Simulation summary

Calculations on Y5Ni6 in Cmmm with r2SCAN yield a formation energy from the elements of -0.37 eV per atom.